DFT results

compound	system	functional	remark	E_rel with respect to F_ads [eV]
subsurface interstitial F under the Si-terminated NiSi2(111) surface	the most weakly bound atom of an adsorbed layer of 9.8 F atoms/nm² (5 per cell), with the others left on the surface, most stable site 2.58 to 5.16 Å deep	BEEF-vdW on rescaled rev-vdW-DF2 geometries	the same calculation in rev-vdW-DF2 missed its lab check on pure metals; reference state: metastable, as a structure with another adatom moved lies lower	3.48
fluorine interstitial in the subsurface region of PtSi(011) (Si-terminated)	axes b < a < c, the most weakly bound atom of an adsorbed layer of 5.1 F atoms/nm² (4 per cell), with the others left on the surface, most stable site up to 2.37 Å deep	r2SCAN+rVV10 on rescaled rev-vdW-DF2 geometries	the same calculation in rev-vdW-DF2 missed its lab check on pure metals	3.39
subsurface interstitial F under the Co/Si-terminated CoSi2(110) surface	the most weakly bound atom of an adsorbed layer of 4.9 F atoms/nm² (4 per cell), with the others left on the surface, most stable site 2.15 to 4.3 Å deep	RPBE on rescaled rev-vdW-DF2 geometries	the same calculation in rev-vdW-DF2 missed its lab check on pure metals; metastable, as a structure with another adatom moved lies lower	3.38